DFT results

Task: estimate the RPBE//r2SCAN+rVV10 result for the reaction Si3H8(g) → Si3H7* + H* (dissociative adsorption) at neighbouring atoms of two dimers in one row (bare Si and bare Si) on otherwise H-covered Si(001)-2×1 (2.36 nm² cell) (remark: r2SCAN+rVV10 missed its lab check on barriers).
Answer: transition-state energy relative to the adsorbed state -0.10 eV, energy of the transition state above the separated reactants 0.18 eV, Ea,rev 2.12 eV and ΔE‡_overall, largest rise from any state to a subsequent one 0.28 eV

Task: estimate the rev-vdW-DF2//r2SCAN+rVV10 result for the ligand transfer F* + HI → I* + HF, which hands I to the added Zr atom (originally bonded to 6 F) on β-ZrF4(100) with one added ZrF4 unit (1.54 nm² cell) (remark: r2SCAN+rVV10 missed its lab check on barriers).
Answer: ΔE‡ relative to the adsorbed state 0.37 eV, ΔETS (relative to the separated reactants) 0.11 eV, reverse activation barrier relative to the adsorbed products 0.13 eV and overall activation barrier including product desorption (maximum energy increase from any state to a subsequent one) 0.70 eV

Q: What does RPBE//r2SCAN+rVV10 give for the ligand transfer F* + Hhfac → hfac* + HF, which hands hfac to the added Al atom (originally bonded to 5 F) on α-AlF3(01-12) plus one AlF3 unit (1.92 nm^2 surface supercell) (remark: r2SCAN+rVV10 missed its lab check on barriers; a higher saddle may lie on the way; a lower path may exist; the barrier may be largely the molecule's release from another site)?
A: The ΔE‡ relative to the adsorbed state is 2.15 eV, the ΔETS (relative to the separated reactants) is 1.89 eV and the reverse activation barrier relative to the adsorbed products is 0.12 eV.

Task: estimate the HSE06-D3(BJ)//r2SCAN+rVV10 result for the reaction O-H* + BCl3 + MeNH2 → O-BCl2* + MeNH2·HCl (first ligand exchange) on low-cristobalite SiO2(101) carrying 4.9 single (Q³) SiOH groups per 100 Å² (slab area 1.63 nm² per cell) (remark: r2SCAN+rVV10 missed its lab check on barriers; a barrierless path may exist; a higher saddle may lie on the way; the saddle covers only a later part of the step).
Answer: activation energy measured from the first image of the path 0.21 eV, ΔETS (vs. separated reactants) -2.51 eV and overall Ea (max. rise from any state to a later state, incl. desorption) 1.47 eV

Task: estimate the HSE06-D3(BJ)//r2SCAN+rVV10 result for the etch step (*N)3SiF + HF(g) → (*N)2SiF2 + *NH (HF breaking the Si-N back bond) on amorphous Si3N4 with 4.3 NH2 and 4.3 NH per nm² (at the Si that starts bonded to F at 1.61, N at 1.74, N at 1.74 and N at 1.75 Å, whose 1.75 Å bond breaks, 1.16 nm² cell) (remark: r2SCAN+rVV10 missed its lab check on barriers; a proton is already shared or passed in the adsorbed state; its edge-sharing tetrahedra may be unusually reactive; one patch of a glass that a learned potential made; one site of one small amorphous model; the surface is metastable, as it has a lower form).
Answer: intrinsic activation barrier (referenced to the adsorbed reactants) 2.12 eV

Q: What does RPBE//r2SCAN+rVV10 give for the ligand transfer F* + CH3COOH → CH3COO* + HF, which hands CH3COO to a top Hf atom (originally bonded to 6 F) on HfF4(100) (1.52 nm² cell) (remark: r2SCAN+rVV10 missed its lab check on barriers)?
A: The ΔE‡ relative to the adsorbed state is 1.23 eV, the ΔETS (relative to the separated reactants) is 0.56 eV and the reverse activation barrier relative to the adsorbed products is 0.24 eV.

Task: estimate the RPBE//r2SCAN+rVV10 result for the ligand transfer F* + AlCl(CH3)2 → CH3* + AlFCl(CH3), which hands CH3 to the added Ga atom (originally bonded to 6 F) on (01-12) surface of GaF3 with one extra GaF3 unit (2.01 nm^2 surface supercell) (remark: r2SCAN+rVV10 missed its lab check on barriers; a higher saddle may lie on the way; a lower path may exist; the barrier may be largely the molecule's release from another site).
Answer: ΔE‡ relative to the adsorbed state 1.22 eV, ΔETS (relative to the separated reactants) 0.15 eV and reverse activation barrier relative to the adsorbed products 1.34 eV

Task: estimate the r2SCAN+rVV10 result for the etch step *OH + *OH → *O + H2O(g) (H2O forming from OH and a neighbouring OH; once the site has reacted with 2 HCl) on bare (111) surface of cubic bixbyite Y2O3 (supercell cross-section 1.94 nm²) (remark: not checked against measurements; the initial surface may have a lower form; the saddle may be that of another motion).
Answer: energy barrier 2.21 eV and Ea,rev (from adsorbed products) 0.08 eV

Q: What does rev-vdW-DF2//r2SCAN+rVV10 give for the etch step (*C)2CF2 + H(g) → (*C)CHF2 + *C• (H• breaking the C-C back bond; once the site has reacted with 1 F2) on diamond(100)-(2×1) surface whose dimer atoms each carry one F (1.01 nm^2 surface supercell) (remark: r2SCAN+rVV10 missed its lab check on barriers; semilocal DFT tends to lower or remove radicals' barriers)?
A: The ΔE‡ relative to the adsorbed state is 1.35 eV, the ΔETS (relative to the separated reactants) is 1.30 eV, the reverse reaction barrier is 3.35 eV and the max_(i<j) (Ej − Ei) along the reaction path is 1.35 eV.

Q: What does rev-vdW-DF2//r2SCAN+rVV10 give for the reaction O-H* + Ta(NMe2)5 → O-Ta(NMe2)4* + HNMe2 (first ligand exchange) on hydroxylated β-Ga2O3(010), with 5.8 terminal OH and 5.8 bridging OH per nm² (1.37 nm² cell) (remark: r2SCAN+rVV10 missed its lab check on barriers)?
A: The transition-state energy relative to the adsorbed state is 0.39 eV and the energy of the transition state above the separated reactants is -0.49 eV.

Task: estimate the HSE06-D3(BJ)//r2SCAN+rVV10 result for the reaction O-H* + CoCp2 → O-Co(C5H5)* + CpH (first ligand exchange) on hydroxylated monoclinic-phase HfO2 (-111), OH site density 2.3 per nm² terminal plus 2.3 per nm² bridging (periodic surface cell, 1.31 nm²) (remark: r2SCAN+rVV10 missed its lab check on barriers; a higher saddle may lie on the way; a spin crossing wasn't calculated; the barrier may be largely the molecule's release from another site).
Answer: transition-state energy relative to the adsorbed state 1.20 eV, energy of the transition state above the separated reactants 0.17 eV, Ea,rev (from adsorbed products) 0.32 eV and effective energy barrier including the desorption step (largest climb from any state to any later state) 1.20 eV

Q: What does r2SCAN+rVV10 give for the reaction ZrCl4 → ZrCl3* + Cl* (dissociative adsorption) on adsorbate-free Ge(100) reconstructed p(2×2) with buckled dimers (periodic surface cell, 1.28 nm²) (remark: this method missed its lab check on barriers)?
A: The transition-state energy relative to the adsorbed state is 0.18 eV, the energy of the transition state above the separated reactants is -1.00 eV and the Ea,rev is 0.01 eV.